1. Si(110)–YPb$_{2}$ interface: r²SCAN interface energy 0.36 J/m²
2. a-Nb$_{0.6}$La$_{0.4}$O$_{2.1}$/GaN stack: r2SCAN with hybrid band edges (remark: a learned potential made the glass; this method missed its lab check) valence band lineup (GaN measured from Nb$_{0.6}$La$_{0.4}$O$_{2.1}$) 0.94 eV
3. orthorhombic Ca$_{2}$FeIr$_{2}$ in Immm, No. 71, recoil-free γ-ray resonance absorption by iridium-193: r²SCAN Ir Mössbauer ΔE$_{Q}$ -3.53 mm/s, zz component of the Ir electric-field-gradient tensor in its principal axis system -20.3 ×10²¹ V/m², EFG asymmetry (Ir) 0.90
4. tetragonal Sc$_{2}$AuZn in P4/mmm, No. 123, recoil-free γ-ray resonance absorption by gold-197: r²SCAN Au Mössbauer ΔE$_{Q}$ -1.26 mm/s, zz component of the Au electric-field-gradient tensor in its principal axis system -11.9 ×10²¹ V/m², EFG asymmetry (Au) 0.00
5. MnAl2Si in P63/mmc: r2SCAN + spin-orbit coupling magnetic anisotropy energy density 0.014 MJ/m³, E$_{MCA}$ 0.0048 meV per magnetic atom
6. monolayer BiOI on HfN(100): r2SCAN+rVV10 with HSE06 band edges (remark: this method failed a lab check: a barrier's change between two contacts, against spectra) n-type SBH -0.93 eV
7. tetragonal Mg$_{2}$IrAg in P4/mmm, No. 123, recoil-free γ-ray resonance absorption by iridium-193: r²SCAN Ir Mössbauer ΔE$_{Q}$ 2.43 mm/s, zz component of the Ir electric-field-gradient tensor in its principal axis system 15.8 ×10²¹ V/m², EFG asymmetry (Ir) 0.00
8. CuInSe2 in P3m1: r2SCAN+rVV10 F$_{vib}$(200 K) -8 meV per atom
9. orthorhombic YFe$_{2}$BC in Cmcm, No. 63: r2SCAN + spin-orbit coupling μ$_{orb}$ of B (spins ∥ b) -0.005 μ_B, orbital moment per Fe atom (M ∥ a) 0.030 μ_B
10. tetragonal ZnInAlSe$_{4}$ in I$\bar{4}$, No. 82: r2SCAN+rVV10 and r2SCAN hole-polaron mass m$_{pol}$ 0.86 m_e
11. anti-CdCl2-type Cs2O in R-3m, interstitial Cu, in the growth that favours it most: r2SCAN+rVV10 with HSE06 band edges defect formation energy at the valence band maximum (q = +3) -1.17 eV, defect formation energy at the valence band maximum (q = +2) -1.15 eV
12. cubic Y$_{4}$PdAl in F$\bar{4}$3m, No. 216: r²SCAN electron population outside the atomic regions per formula unit 0.20
13. tetragonal BiOF(001)/tetragonal CdZnTe$_{2}$(100) [zincblende (110)] heterojunction: r2SCAN+rVV10 with HSE06 band edges (remark: this method missed its lab check) conduction band lineup (BiOF measured from CdZnTe$_{2}$) -0.18 eV
14. R-3m Sb(0001) on I-42d SiO2(101): r2SCAN+rVV10 shortest distance across the interface 3.10 Å, dipole potential step across the interface 0.11 eV
15. monoclinic LaRhAu in P2$_{1}$/c, No. 14, recoil-free γ-ray resonance absorption by gold-197: r²SCAN Au Mössbauer ΔE$_{Q}$ 2.78 mm/s, zz component of the Au electric-field-gradient tensor in its principal axis system 24.3 ×10²¹ V/m², EFG asymmetry (Au) 0.69
16. C8H18N10S2 in P-1: r2SCAN+rVV10 shifted to the HSE06 gap Abbe number 15